First-principles data

DFT (r2SCAN) run on FePTa (Pnma, orthorhombic) finished: magnetic moment per atom = 0.00 μB/atom
RPBE run on OSn3Zr5 (P63/mcm, hexagonal) finished: H adsorption energy (RPBE) = -1.00 eV
HSE06+D3 run on AlBr48Sb15 (Cm, monoclinic) finished: calculated E_gap with SO coupling = 3.15 eV, mass density = 4.59 g/cm3, ΔE vs. competing phases = 16 meV per atom
r2SCAN+rVV10 run on (100) ordered BeTe0.75Se0.25 surface (P-4m2, tetragonal) finished: surface energy = 0.58 J/m2